Calculated properties

Compound & Space group & Functional & Mean distance from Ni to its 7 nearest neighbours [Å] \\
\hline
B2 Co1 Ni1 & C2/m, no. 12 & r2SCAN & 2.132 \\